Calculated properties

Formula & Space group & Case & Functional & Remark & Result \\
\hline
aqueous-phase H$_{2}$O$_{2}$ oxidation of the Si(SiH$_{3}$)$_{2}$(OH)-SiH$_{3}$ cluster model of Si at its Si-Si bond & - & 1 further explicit water, etchant at 1 mol/L, multistep oxidation & ωB97M-V/SMD//B3LYP-D4 & this method missed its lab check & gas-phase electronic part of the Gibbs energy barrier at 25 °C 74.5 kJ/mol; continuum solvation part of the Gibbs energy barrier at 25 °C -6.4 kJ/mol; zero-point part of the Gibbs energy barrier at 25 °C 0.8 kJ/mol; thermal enthalpy part of the Gibbs energy barrier at 25 °C -4.4 kJ/mol; entropic (-TΔS) part of the Gibbs energy barrier at 25 °C 58.6 kJ/mol \\
famatinite-type Cu$_{3}$AsSe$_{4}$ & - & r2SCAN-relaxed structure & LAK + Boltzmann transport with a constant mean free path & not checked against measurements & transverse orbital magnetoresistance Δρ/ρ (averaged over three axes, with field times mean free path at 100 T nm) 2.5 %; transverse orbital magnetoresistance Δρ/ρ (averaged over three axes, with field times mean free path at 1000 T nm) 88 %; longitudinal orbital magnetoresistance Δρ/ρ (averaged over three axes, with field times mean free path at 100 T nm) 1.9 %; longitudinal orbital magnetoresistance Δρ/ρ (averaged over three axes, with field times mean free path at 1000 T nm) 27 % \\
clean (110)-oriented NiAl surface & - & N atom (bonded to H, N and C) of intact adsorbed benzotriazole, coverage = 1.08/nm2 & r2SCAN+rVV10 & - & bond length N-H 1.01 Å; bond length N-N 1.35 Å; bond length N-C 1.37 Å; height above the adsorbate-free surface's top heavy atom 2.9 Å \\
Na–Zn pair (neutral atoms, isolated) & - & lowest-energy state found, with respect to the isolated atoms & scalar-relativistic CCSD(T) & not checked against measurements & interaction energy (1.6 Å apart) 5.945 eV; interaction energy (1.8 Å apart) 3.327 eV; interaction energy (2 Å apart) 1.848 eV; interaction energy (2.2 Å apart) 0.989 eV; interaction energy (2.4 Å apart) 0.496 eV; interaction energy (2.6 Å apart) 0.222 eV \\
amorphous InGaZnO4 with 6.9 OH per nm² & - & reaction MoO2Cl2 → MoO2Cl* + Cl* at a full inhibitor layer of butanethiol (bound by BuSH + OH* → C4H9S* + H2O; 5.2 per nm²), less one molecule per cell,, 1.16 nm² cell & HSE06-D3(BJ)//r2SCAN+rVV10 & not checked against measurements; one patch of a glass that a learned potential made; the slab has a lower form & reaction energy (from the separated reactants to the adsorbed products) -1.25 eV \\
alpha-quartz SiO2 & P3221 & F on O's site next to a vacancy of Si, charge -2, spin 1/2, about C1 symmetry, nucleus: O with 2 Si at 1.61 to 1.81 Å, part of the defect, 3.88 Å from the atom with the most spin & DD-PBE0 on HSE06 geometries & HSE06, which gave the structure, may spread the hole too far & isotropic ¹⁷O hyperfine coupling a 0.07 MHz; axial ¹⁷O hyperfine coupling b (A∥ = a + 2b) -0.15 MHz; quadrupole coupling eQVzz/h of ¹⁷O -4.21 MHz; net spin on the atom (in its Voronoi cell) 0.000 electrons \\
N_O defect in amorphous In$_{2}$O$_{3}$ & - & O site, d(O–In) = 2.12, 2.12, 2.18, 2.25 Å in the pristine structure & DFT-HSE06 & a learned potential made the glass; not checked against measurements, and a related check on crystals missed; a single hole may be bound too weakly; one site in one model & effective correlation energy U -0.78 eV \\
TiCpNCl adsorbed on N/Ti-terminated TiN(100) & - & - & rev-vdW-DF2 & this method missed its lab check & formation energy (against Ti(s), CH4(g), HCl(g), NH3(g) and H2(g)) 1.76 eV \\
CHC-covered Ru(10$\bar{1}$1) & - & 0.93 nm² surface supercell & RPBE//rev-vdW-DF2 & - & mean formation energy per adsorbate (7.6 per nm², against CH4(g) and H2(g)) 2.74 eV; mean formation energy per adsorbate (8.6 per nm², against CH4(g) and H2(g)) 3.12 eV; mean formation energy per adsorbate (9.7 per nm², against CH4(g) and H2(g)) 3.37 eV \\
Ni/1H-MoSe$_{2}$ monolayer with one upper-face Se monovacancy (one Ni atom, no substrate) & - & adsorbed from above & r2SCAN+rVV10 & this method missed its lab check & height above the sheet's mid-plane 1.62 Å \\
4H-SiC & - & N$_{\mathrm{C}}$-N$_{\mathrm{i}}$ associate, 4H polytype, charge +1, spin 1/2, on the quasi-cubic site of C, about Cs symmetry, nucleus: C with 1 N at 1.38 Å and 2 Si at 1.80 Å, with the most spin & DD-PBE0 on HSE06 geometries & - & isotropic ¹³C hyperfine coupling a 57.5 MHz; axial ¹³C hyperfine coupling b (A∥ = a + 2b) 62.6 MHz; net spin on the atom (in its Voronoi cell) 0.643 electrons \\
the gas-phase reaction GaH3 + NH3 → GaH2(NH2) + H2 & - & - & PBE0-D3(BJ) & - & magnitude of the transition state's imaginary frequency 1342 cm-1; N-H distance in the transition state (breaking bond) 1.422 Å; Ga-H distance in the transition state (breaking bond) 1.858 Å; H-H distance in the transition state (forming bond) 0.984 Å; Ga-N distance in the transition state (forming bond) 1.970 Å \\
GaCl$_{3}$(ads) on surface-fluorinated α-phase Al$_{2}$O$_{3}$(0001) with 15.3 bridging F per 100 Å² & - & molecular adsorption, coverage 0.73 nm⁻² & r2SCAN+rVV10 & not checked against measurements; counts from the monomer, though the vapour can be largely dimers & adsorption energy (negative if bound) -0.39 eV \\
CH$_{2}$NH on Si-terminated tetragonal MoSi$_{2}$(112) & - & - & r2SCAN+rVV10//rev-vdW-DF2 & the same calculation in rev-vdW-DF2 missed its lab check & adsorption energy (negative if bound) -1.97 eV; formation energy (against CH4(g), NH3(g) and H2(g)) 0.71 eV \\
H_i in a-In-Ga-Zn-O (In:Ga:Zn = 2:1:2) & - & S5 (161-atom structural model) & r2SCAN + transition-state theory & a learned potential made the glass; not checked against measurements & ratio of the proton's diffusivity to the deuteron's (at 100 °C) 3.0; ratio of the proton's diffusivity to the deuteron's (at 200 °C) 2.2; ratio of the proton's diffusivity to the deuteron's (at 300 °C) 1.8; ratio of the proton's diffusivity to the deuteron's (at 400 °C) 1.7 \\
wurtzite AlN with B on 25% of the cation sites & - & stress-free, one quasi-random Al36B12N48 cell & DFT (LDA) & the same calculation in r2SCAN+rVV10 missed its lab check & optical permittivity perpendicular to c 4.65; optical permittivity along c 4.89 \\
β-Si3N4 & P63/m & interstitial O, charge -1, spin 1/2, about Cs symmetry, nucleus: O with 1 Si at 1.76 Å, part of the defect and with the most spin & DFT-HSE06 & this charge is never the stable one & principal ¹⁷O hyperfine value (smallest in size) 76.5 MHz; principal ¹⁷O hyperfine value (middle in size) 77.6 MHz; principal ¹⁷O hyperfine value (largest in size) -286 MHz; core-polarization part of the isotropic ¹⁷O hyperfine coupling 104 MHz \\
aqueous conversion of [Ga(C3H2O4)2(H2O)2]⁻ (octahedral, singlet, ligand bound by 4 carboxyl O) to [Ga(C3H2O4)2(H2O)]⁻ (trigonal bipyramidal, singlet, ligand bound by 4 carboxyl O) & - & balanced by liquid water; ligand, in any protonation state: malonate & ωB97M-V/SMD//B3LYP-D4 with no outer waters & not checked against measurements & standard Gibbs energy change at 25 °C 15.9 kJ/mol \\
one Pb atom on unsupported monolayer h-BN with one missing N atom & - & - & HSE06+rVV10 on r2SCAN+rVV10 geometries & not checked against measurements & barrier to pass through the sheet from where it lands (from above) 6.54 eV; barrier to pass through the sheet from where it lands (from below) 6.54 eV \\
gas-phase dissociation In(EtCp)Me2⁺ (rearranged) → In(EtCp)Me⁺ + CH3 & - & - & ωB97M-V//ωB97X-D3(BJ) & not checked against measurements & dissociation energy at 0 K 1.07 eV \\
amorphous Ga2O3 & - & Ga atom (bonded to 5 O; to 4 O without the defect; 3.53 Å from the defect) at interstitial H (charge -1; as H on metal; nearest metals Ga at 1.5 Å, Ga at 2.7 Å, Ga at 2.9 Å, Ga at 3.1 Å and Ga at 3.4 Å) & HSE06 on r2SCAN geometries & such values missed their lab check; a learned potential made the glass; usually not the lowest form at this charge & quadrupole coupling C_Q of ⁷¹Ga -14.1 MHz \\
c-Si & - & Ga$_{\mathrm{Si}}$-Va$_{\mathrm{Si}}$ associate, charge -1, spin 1, about C3v symmetry, nucleus: Si with 4 Si at 2.35 to 2.37 Å, 2.37 Å from the atom with the most spin, mean of 6 alike & DD-PBE0 on HSE06 geometries & - & net spin on the atom (in its Voronoi cell) 0.045 electrons \\
Si(CH3)2(ads) → SiCH3(ads) + CH3(ads) on W(110) & - & - & harmonic transition-state theory on r2SCAN+rVV10//rev-vdW-DF2 & the same calculation in rev-vdW-DF2 missed its lab check on barriers & log10 of the forward rate constant in s⁻¹ (200 °C) 11.1; log10 of the forward rate constant in s⁻¹ (300 °C) 11.4; log10 of the forward rate constant in s⁻¹ (400 °C) 11.6; log10 of the backward rate constant in s⁻¹ (300 °C, per site at unit coverages) 0.5 \\
reaction Mo(CH2CHCH2)Cp(CO)2* + O* → MoCp(CO)2* + CH2CH(CH2)O* on Mo(110) & - & - & harmonic transition-state theory on rev-vdW-DF2 & this method missed its lab check on barriers; only an estimate, as no saddle converged & log10 of the forward rate constant in s⁻¹ (200 °C, per site at unit coverages) -0.8; log10 of the forward rate constant in s⁻¹ (300 °C, per site at unit coverages) 1.8; log10 of the forward rate constant in s⁻¹ (400 °C, per site at unit coverages) 3.6; log10 of the backward rate constant in s⁻¹ (300 °C, per site at unit coverages) 6.8 \\